alpha-quartz GeO₂ [P3₁21], Be replacing Ge (BeGe), best-case growth conditions for incorporation, μ_Be = -4.99 eV and μ_Ge = -3.08 eV with the elemental standard states as zero / r2SCAN with HSE06 band edges (remark: not converged with the cell's size; an unsure finite-size correction; not checked against measurements) / formation energy in the +4 charge state with the Fermi level at the valence band maximum 0.29 eV
Zn on Al's site near the interface of amorphous Al2O3 on amorphous In3GaZn2O8, 1.2 Å into the amorphous Al2O3 from interface 2, at a site bonded to 4 O / DFT-HSE06 (remark: one site in one model; involves a charge at which the stack's own anions bond to each other; this method missed its lab check; includes rebonding) / configuration-coordinate difference ΔQ between the +1 and -1 charge states 12.4 amu^½ Å
an O vacancy with added 2 H near the interface of Al2O3 on Ga-terminated GaAs(001), 0.1 Å into the amorphous Al2O3 from interface 1, the upper cation-terminated (001) face of GaAs against Al2O3 / DFT-r2SCAN (remark: one site in one model; includes a wider rearrangement of the stack; not checked against measurements) / binding energy against dissociation into 2 free H atoms (positive = bound), with charge +1 conserved 3.76 eV / binding energy against dissociation into 2 free H atoms (positive = bound), with charge 0 conserved 4.73 eV / binding energy against dissociation into 2 free H atoms (positive = bound), with charge -2 conserved 5.38 eV
amorphous phase of In-Ga-Zn-O with 2:3:1 cation stoichiometry, O atom (of a hydroxyl; neighbours Ga at 2.01 Å (which has 5 O), In at 2.18 Å (6 O), In at 2.38 Å (6 O); H at 0.972 Å; 0.97 Å from the defect) at interstitial H (charge +1; as a hydroxyl; nearest metals Ga at 2.5 Å, In at 2.6 Å, In at 2.8 Å, In at 2.8 Å and In at 3.1 Å) / LAK on r2SCAN geometries (remark: such values missed their lab check; a learned potential made the glass; the sign means little, as η is near 1) / ¹⁷O quadrupole coupling constant (C_Q) -6.52 MHz / quadrupolar asymmetry parameter ηQ 0.84
AuAl2 [Fm-3m], free-standing 0.85 nm thick (110) film, 4 atomic layers, 300 K, current along [001] / DFT-r2SCAN (remark: not checked against measurements) / width-normalized ballistic conductance 7.55 G₀/nm / ballistic conductance per unit area 0.689 ×10¹⁵ S/m² / ballistic conductance per area normalized to the bulk value 0.939 / electrical conductivity normalized to the bulk value for the same constant relaxation time 0.668
amorphous phase of In-Ga-Zn-O with 4:2:3 cation stoichiometry, O atom (bonded to 2 In and 2 Zn; 2.43 Å from the defect) at an O vacancy holding one H (charge -1; as H on metal; the missing O was bonded to 3 In and 1 Zn; nearest metals In at 2.0 Å, In at 2.0 Å, Zn at 2.3 Å, In at 2.7 Å and Zn at 3.2 Å) / HSE06 on r2SCAN geometries (remark: such values missed their lab check; a learned potential made the glass; it may ionize in a larger cell; metals trap two of the electrons, and in HSE06 such forms are almost never as stable as charge +1) / ¹⁷O quadrupole coupling constant (C_Q) 3.85 MHz
fluorinated α-Al₂O₃(0001) with 10.2 F/nm², ligand transfer F* + Al(CH3)3 → CH3* + AlF(CH3)2, which hands CH3 to a top Al atom (originally bonded to 2 O and 2 F; already with 2 CH3 in place of as many F), in-plane supercell area: 1.37 nm2 / RPBE//r2SCAN+rVV10 (remark: not checked against measurements; other bonds change too; the product has a lower form; the starting surface has a lower form) / overall reaction energy, separated reactants to separated products 3.40 eV / energy change on desorption of the gaseous product 1.40 eV
gaseous MoClBr2, name: dibromochloromolybdenum / G0W0@ωB97X-D3(BJ)//ωB97X-D3(BJ) (remark: not checked against measurements) / BE of occupied level 1 (levels counted from the highest, degeneracies grouped) 9.1 eV / BE of occupied level 2 (levels counted from the highest, degeneracies grouped) 9.7 eV / BE of occupied level 3 (levels counted from the highest, degeneracies grouped) 11.1 eV / BE of occupied level 4 (levels counted from the highest, degeneracies grouped) 11.4 eV / BE of occupied level 5 (levels counted from the highest, degeneracies grouped) 11.7 eV / BE of occupied level 6 (levels counted from the highest, degeneracies grouped) 12.1 eV
amorphous phase of In-Ga-Zn-O with 1:2:1 cation stoichiometry, O atom (bonded to 2 Ga and 1 Zn; 2.91 Å from the defect) at an O vacancy holding one H (charge -1; as H on metal; the missing O was bonded to 2 In and 1 Ga; nearest metals Zn at 1.6 Å, Ga at 1.7 Å, In at 2.3 Å, In at 2.5 Å and In at 3.7 Å) / HSE06 on r2SCAN geometries (remark: such values missed their lab check; a learned potential made the glass; metals trap two of the electrons, and in HSE06 such forms are almost never as stable as charge +1) / ¹⁷O quadrupole coupling constant (C_Q) -5.27 MHz
reaction Ni(iPr-amd)2* → Ni(iPr-amd)* + iPr-amd* on Al/Ni-terminated NiAl(110) precovered with 3.0 C2H5 per nm², 1.64 nm² cell, iPr-amd: N,N'-diisopropylacetamidinate / optB88-vdW//rev-vdW-DF2 (remark: the same calculation in rev-vdW-DF2 missed its lab check on clean surfaces' barriers; the surface itself rearranges; the clean surface was searched harder than the layer; DFT didn't follow the whole path; it binds differently on the clean surface) / ΔΔE_TS (covered − clean, each vs. gas phase) 0.60 eV
bare TiO₂(110) in the rutile structure, ordered monolayer of C6H6O (R-OH → RO* + H*, R = phenyl, H* on a surface anion) / rev-vdW-DF2 (remark: not checked against measurements; sensitive to the slab's thickness; a small difference, which magnifies errors) / ΔE per added molecule (2.61 → 3.49 molecules/nm², ΔE < 0 favorable) -1.3 eV
β-Si3N4(0001) with 6.0 NH2 and 6.0 NH per nm², N atom (in C4H12N2Sb; bonded to 2 C and Sb; one of 2 alike) of the adsorbed product of the step N-H* + Sb(NMe2)3 → N-Sb(NMe2)2* + HNMe2, coverage 0.67 per nm² / HSE06 ΔSCF on r2SCAN+rVV10 geometries (remark: not checked against measurements; the product may have lower forms; less sure, as electrons probably drifted into a level that the hole pulls down) / core-level N 1s binding-energy shift (relative to N bonded to 2 C and Sb in gaseous Sb(NMe2)3) -1.11 eV